With r2SCAN molecular dynamics, we obtain for a recoiling C atom in SiC (F-43m) (bonded to 4 Si, 184-atom cell at 0 K, kicked about 3° off [100], 52° from pointing at a bonded neighbour, on a line that passes 0.2 Å from the C atom 4.3 Å ahead) (remark: not checked against measurements; from the kinematics of one head-on collision with a free atom) a lowest H ion impact energy that can deliver the threshold recoil for any residual damage of 63.0 eV, a lowest He ion impact energy that can deliver the threshold recoil for any residual damage of 24.0 eV, a lowest B ion impact energy that can deliver the threshold recoil for any residual damage of 18.0 eV, a lowest F ion impact energy that can deliver the threshold recoil for any residual damage of 19.0 eV, a lowest Ar ion impact energy that can deliver the threshold recoil for any residual damage of 25.3 eV and a lowest As ion impact energy that can deliver the threshold recoil for any residual damage of 37.8 eV.

Calculations on the O PKA in MgO (#225) (PKA coordinated by 6 Mg, 184-atom supercell, 0 K, recoil direction [-0.38 0.53 1], 33° from the direction to a bonded neighbor, impact parameter 1.1 Å with the Mg atom 1.8 Å ahead) with r2SCAN molecular dynamics (remark: this method missed its lab check in oxides; from the kinematics of one head-on collision with a free atom) yield a lowest H ion impact energy that can deliver the threshold recoil for any residual damage of 153 eV, a lowest He ion impact energy that can deliver the threshold recoil for any residual damage of 53.4 eV, a lowest B ion impact energy that can deliver the threshold recoil for any residual damage of 35.5 eV, a lowest F ion impact energy that can deliver the threshold recoil for any residual damage of 34.5 eV, a lowest Ar ion impact energy that can deliver the threshold recoil for any residual damage of 41.9 eV and a lowest As ion impact energy that can deliver the threshold recoil for any residual damage of 59.0 eV.

Calculations on a recoiling C atom in C (Fd-3m) (bonded to 4 C, 184-atom cell at 0 K, kicked about 3° off [110], 37° from pointing at a bonded neighbour, on a line that passes 0.1 Å from the C atom 2.5 Å ahead) with r2SCAN molecular dynamics (remark: not checked against measurements; from the kinematics of one head-on collision with a free atom) yield a lowest H ion impact energy that can deliver the threshold recoil for any residual damage of 206 eV, a lowest He ion impact energy that can deliver the threshold recoil for any residual damage of 78.7 eV, a lowest B ion impact energy that can deliver the threshold recoil for any residual damage of 59.2 eV, a lowest F ion impact energy that can deliver the threshold recoil for any residual damage of 62.2 eV, a lowest Ar ion impact energy that can deliver the threshold recoil for any residual damage of 83.0 eV and a lowest As ion impact energy that can deliver the threshold recoil for any residual damage of 124 eV.

Calculations on a recoiling O atom in SiO2 (α-quartz structure, bonded to 2 Si, 180-atom cell at 0 K, kicked along [1 -0.75 -0.25 0.2], 66° from pointing at a bonded neighbour, on a line that passes 1.4 Å from the O atom 3.0 Å ahead) with r2SCAN molecular dynamics (remark: this method missed its lab check in oxides; may be off, as a trajectory didn't conserve energy well; from the kinematics of one head-on collision with a free atom) yield a lowest H ion impact energy that can deliver the threshold recoil for any residual damage of 73.5 eV, a lowest He ion impact energy that can deliver the threshold recoil for any residual damage of 25.6 eV, a lowest B ion impact energy that can deliver the threshold recoil for any residual damage of 17.0 eV, a lowest F ion impact energy that can deliver the threshold recoil for any residual damage of 16.5 eV, a lowest Ar ion impact energy that can deliver the threshold recoil for any residual damage of 20.1 eV and a lowest As ion impact energy that can deliver the threshold recoil for any residual damage of 28.3 eV.

With r2SCAN molecular dynamics, we obtain for the O PKA in N<sub>2</sub>OSi<sub>2</sub> (sinoite structure, c < b < a, PKA bonded to 2 Si, 200-atom supercell, 0 K, recoil direction about 3° from [0-10] and 100° from the direction to a bonded neighbor) (remark: this method missed its lab check in oxides; from the kinematics of one head-on collision with a free atom) a lowest H ion impact energy that can deliver the threshold recoil for any residual damage of 56.0 eV, a lowest He ion impact energy that can deliver the threshold recoil for any residual damage of 19.5 eV, a lowest B ion impact energy that can deliver the threshold recoil for any residual damage of 13.0 eV, a lowest F ion impact energy that can deliver the threshold recoil for any residual damage of 12.6 eV, a lowest Ar ion impact energy that can deliver the threshold recoil for any residual damage of 15.3 eV and a lowest As ion impact energy that can deliver the threshold recoil for any residual damage of 21.6 eV.

With r2SCAN molecular dynamics, we obtain for a recoiling N atom in Si3N4 (β-Si3N4 structure, on a threefold axis, bonded to 3 Si, 182-atom cell at 0 K, kicked along [-0.17 -0.01 0.19 -1], 70° from pointing at a bonded neighbour, on a line that passes 1.2 Å from the N atom 3.8 Å ahead) (remark: not checked against measurements; from the kinematics of one head-on collision with a free atom) a lowest H ion impact energy that can deliver the threshold recoil for any residual damage of 59.9 eV, a lowest He ion impact energy that can deliver the threshold recoil for any residual damage of 21.7 eV, a lowest B ion impact energy that can deliver the threshold recoil for any residual damage of 15.3 eV, a lowest F ion impact energy that can deliver the threshold recoil for any residual damage of 15.4 eV, a lowest Ar ion impact energy that can deliver the threshold recoil for any residual damage of 19.5 eV and a lowest As ion impact energy that can deliver the threshold recoil for any residual damage of 28.3 eV.

With r2SCAN molecular dynamics, we obtain for the Ge PKA in Ge (#227) (PKA coordinated by 4 Ge, 144-atom supercell, 0 K, recoil direction [-1 -0.48 0.9], 16° from the direction to a bonded neighbor, impact parameter 0.7 Å with the Ge atom 2.4 Å ahead) (remark: not checked against measurements; from the kinematics of one head-on collision with a free atom) a lowest H ion impact energy that can deliver the threshold recoil for any residual damage of 231 eV, a lowest He ion impact energy that can deliver the threshold recoil for any residual damage of 63.1 eV, a lowest B ion impact energy that can deliver the threshold recoil for any residual damage of 27.7 eV, a lowest F ion impact energy that can deliver the threshold recoil for any residual damage of 19.0 eV, a lowest Ar ion impact energy that can deliver the threshold recoil for any residual damage of 13.7 eV and a lowest As ion impact energy that can deliver the threshold recoil for any residual damage of 12.5 eV.

With r2SCAN molecular dynamics, we obtain for the Si PKA in Si (#227) (PKA coordinated by 4 Si, 144-atom supercell, 0 K, recoil direction [0.33 0.32 1], 30° from the direction to a bonded neighbor, impact parameter 1.2 Å with the Si atom 2.0 Å ahead) (remark: not checked against measurements; may be too low, as the damage wasn't relaxed; from the kinematics of one head-on collision with a free atom) a lowest H ion impact energy that can deliver the threshold recoil for any residual damage of 177 eV, a lowest He ion impact energy that can deliver the threshold recoil for any residual damage of 54.3 eV, a lowest B ion impact energy that can deliver the threshold recoil for any residual damage of 29.5 eV, a lowest F ion impact energy that can deliver the threshold recoil for any residual damage of 24.6 eV, a lowest Ar ion impact energy that can deliver the threshold recoil for any residual damage of 24.4 eV and a lowest As ion impact energy that can deliver the threshold recoil for any residual damage of 29.9 eV.

Calculations on the Ge PKA in ordered Si<sub>0.5</sub>Ge<sub>0.5</sub> (#216) (PKA bonded to 4 Si, 144-atom supercell, 0 K, recoil along [-0.08 -1 -0.75], 33° from the direction to a bonded neighbor, impact parameter 0.6 Å relative to the Ge atom 3.9 Å ahead) with r2SCAN molecular dynamics (remark: not checked against measurements; the atoms were still rearranging at a trajectory's end; the damage lies in a narrow window, as a stronger kick left none; from the kinematics of one head-on collision with a free atom) yield a lowest H ion impact energy that can deliver the threshold recoil for any residual damage of 304 eV, a lowest He ion impact energy that can deliver the threshold recoil for any residual damage of 82.8 eV, a lowest B ion impact energy that can deliver the threshold recoil for any residual damage of 36.4 eV, a lowest F ion impact energy that can deliver the threshold recoil for any residual damage of 24.9 eV, a lowest Ar ion impact energy that can deliver the threshold recoil for any residual damage of 17.9 eV and a lowest As ion impact energy that can deliver the threshold recoil for any residual damage of 16.4 eV.

With r2SCAN molecular dynamics, we obtain for the O PKA in HfO<sub>2</sub> (monoclinic baddeleyite structure, axes a < b < c, β = 99°, bonded to 4 Hf, 192-atom cell at 0 K, kicked along [1 0.07 0.37], 61° from pointing at a bonded neighbour, on a line that passes 0.9 Å from the O atom 2.8 Å ahead) (remark: this method missed its lab check in oxides; from the kinematics of one head-on collision with a free atom) a lowest H ion impact energy that can deliver the threshold recoil for any residual damage of 117 eV, a lowest He ion impact energy that can deliver the threshold recoil for any residual damage of 40.6 eV, a lowest B ion impact energy that can deliver the threshold recoil for any residual damage of 27.0 eV, a lowest F ion impact energy that can deliver the threshold recoil for any residual damage of 26.2 eV, a lowest Ar ion impact energy that can deliver the threshold recoil for any residual damage of 31.8 eV and a lowest As ion impact energy that can deliver the threshold recoil for any residual damage of 44.8 eV.

With r2SCAN molecular dynamics, we obtain for a recoiling As atom in GaAs (F-43m) (bonded to 4 Ga, 144-atom cell at 0 K, kicked about 3° off [110], 33° from pointing at a bonded neighbour, on a line that passes 0.2 Å from the As atom 4.0 Å ahead) (remark: not checked against measurements; from the kinematics of one head-on collision with a free atom) a lowest H ion impact energy that can deliver the threshold recoil for any residual damage of 496 eV, a lowest He ion impact energy that can deliver the threshold recoil for any residual damage of 135 eV, a lowest B ion impact energy that can deliver the threshold recoil for any residual damage of 59.0 eV, a lowest F ion impact energy that can deliver the threshold recoil for any residual damage of 40.3 eV, a lowest Ar ion impact energy that can deliver the threshold recoil for any residual damage of 28.7 eV and a lowest As ion impact energy that can deliver the threshold recoil for any residual damage of 26.0 eV.

With r2SCAN molecular dynamics, we obtain for the Al PKA in AlN (#186) (wurtzite, PKA bonded to 4 N, 192-atom supercell at 0 K, recoil direction [-0.51 0.89 -0.38 -1], 42° from the direction to a bonded neighbor, impact parameter 0.5 Å with the N atom 4.3 Å ahead) (remark: not checked against measurements; from the kinematics of one head-on collision with a free atom) a lowest H ion impact energy that can deliver the threshold recoil for any residual damage of 354 eV, a lowest He ion impact energy that can deliver the threshold recoil for any residual damage of 109 eV, a lowest B ion impact energy that can deliver the threshold recoil for any residual damage of 60.1 eV, a lowest F ion impact energy that can deliver the threshold recoil for any residual damage of 50.6 eV, a lowest Ar ion impact energy that can deliver the threshold recoil for any residual damage of 51.0 eV and a lowest As ion impact energy that can deliver the threshold recoil for any residual damage of 63.1 eV.